DFT results

| Compound | Space group | Case | Method | Remark | Result |
|---|---|---|---|---|---|
| unpassivated, adsorbate-free Ge(001) surface, 2×1 | - | reaction P (adatom) + Ge (top layer) → P (top layer) + Ge (adatom) (incorporation of an adatom), surface supercell of 2.56 nm² | rev-vdW-DF2//r2SCAN+rVV10 | not checked against measurements | incorporation energy (negative if favourable) -0.33 eV |
| Σ33 (225)[1-10] symmetric tilt grain boundary in bcc Mo | - | - | LAK + Landauer transport | the same calculation in r2SCAN missed its lab check | specific resistance 0.776 fΩ m²; mean electron reflection probability 47.5 %; Landauer conductance per area 0.6120 ×10¹⁵ S/m² |
| cubic Rh | No. 225 | substrate-free layer, 1.76 nm thick, parallel to the (111) plane, 8 layers of atoms, upper face decorated with ordered nitrogen adatoms at an areal density of 8 nm⁻² | PBEsol on rescaled r2SCAN geometries | this method missed its lab check on elements' work functions | work function (mean of the top and bottom faces) 5.65 eV |
| cyclic surface species cyclo[CCHCHCHCHCH] on the mixed nitrogen/titanium-terminated TiN(100) face | - | - | rev-vdW-DF2 | - | net Bader charge on the adsorbate -0.59 e; work function change on adsorption (one adsorbate per 1.07 nm²) 0.57 eV; highest harmonic wavenumber of the adsorbate 3090 cm-1 |
| underdense amorphous InGaZnO4 of density 4.75 g/cm³ | - | O atom (of a hydroxyl; neighbours Ga at 1.89 Å (which has 4 O), Zn at 2.02 Å (4 O); H at 0.966 Å; 0.97 Å from the defect) at an O vacancy holding two H (charge +2; as one H on metal and a hydroxyl; the missing O was bonded to 2 In and 1 Zn; nearest metals In at 2.0 Å, Zn at 2.5 Å, Zn at 2.8 Å, Zn at 3.7 Å and Ga at 4.0 Å) | r2SCAN meta-GGA | such values missed their lab check; a learned potential made the glass; includes a lasting rearrangement of the glass | quadrupole coupling C_Q of ¹⁷O -7.06 MHz; field-gradient asymmetry η 0.67 |
| hexagonal AuScSi | No. 187 | at the r2SCAN equilibrium geometry | r2SCAN + SOC + Boltzmann transport with a constant mean free path | not checked against measurements | transverse orbital magnetoresistance Δρ/ρ (averaged over three axes, with field times mean free path at 100 T nm) 1.2 %; transverse orbital magnetoresistance Δρ/ρ (averaged over three axes, with field times mean free path at 1000 T nm) 80 %; longitudinal orbital magnetoresistance Δρ/ρ (averaged over three axes, with field times mean free path at 100 T nm) 0.11 %; longitudinal orbital magnetoresistance Δρ/ρ (averaged over three axes, with field times mean free path at 1000 T nm) 2.4 % |
| carbon-doped oxide (SiCOH) with one CH3 per Si (amorphous Si22C22O33H66 model) | - | reaction Si-O + HCl → Si-Cl + H-O of one molecule with one Si-O bond, site selected as typical, Si–O distance 1.61 Å, first shell of 3 O and 1 C for the attacked Si and 2 Si for the leaving O, Si–O–Si = 149° | r2SCAN on r2SCAN+rVV10 geometries | not checked against measurements; the glass is a bond-switching model | energy of the molecule beside the bond before it reacts (relative to the free gas and the empty glass) -0.28 eV |
| reaction Ru(Me-amd)2(CO)2* + O* → Ru(CH3NC(CH2)NCH3)(Me-amd)(CO)2* + OH* on Ru(10-11) | - | Me-amd: N,N'-dimethylacetamidinate | r2SCAN+rVV10//rev-vdW-DF2 | the same calculation in rev-vdW-DF2 missed its lab check; the barrier may be too low, as DFT didn't follow the whole path | activation barrier from the separately adsorbed reactants 1.18 eV |
| heavily Sb-doped 4H-SiC (P6_3mc) with 2.78% substitution on the Si sublattice (1.3×10²¹ cm⁻³) | - | charge-neutral periodic doping, quasicubic site bonded to 4 carbon atoms, cell fixed to the undoped r2SCAN lattice, dopant site symmetry 3m, no spin-orbit interaction | r2SCAN meta-GGA | not checked against measurements; another form is close in energy, and other methods may prefer it | Fermi level above the conduction band edge 0.379 eV |
| homogeneous gas reaction of MoCl4 with N2O yielding MoOCl4 and N2 by transfer of an oxygen atom | - | - | PBE0-D3(BJ)//ωB97X-D3(BJ) | the same calculation in ωB97M-V missed its lab check on activation energies | activation enthalpy at 298 K (from separated reactants, triplet path) 138.5 kJ/mol |
| Cl at the coincidence boundary between Rh (111) and hexagonal wurtzite AlN (000-1) terminated by N | - | solute coverage 1 atom per 0.75 nm², 4:3 coincidence cell, 30° rotation, AlN strained -0.1% and -0.1% | RPBE | the same calculation in r2SCAN missed its lab check; an idealized interface, with no sites tried inside the AlN; includes a transfer of charge that parted faces wouldn't have | Rice-Wang change in the work of separation per solute atom (negative if embrittling) (solute on the AlN fracture surface) -2.55 eV |
| amorphous indium-gallium oxide (2:1 In:Ga) | - | O atom (bonded to 3 In; 3.86 Å from the defect) at interstitial H (charge -1; as a hydroxyl; nearest metals Ga at 2.4 Å, In at 2.5 Å, Ga at 2.6 Å, In at 2.6 Å and In at 2.7 Å) | r2SCAN meta-GGA | not checked against measurements; a learned potential made the glass; metals trap two of the electrons, and in HSE06 such forms are almost never as stable as charge +1; without the cell's charged background, about 0.2 eV higher per unit of positive charge; with the core hole its sign may differ | initial-state O 1s binding-energy shift (relative to its element's mean in the defect-free film) -0.36 eV; initial-state O 1s binding-energy shift (relative to the same atom without the defect) 0.04 eV |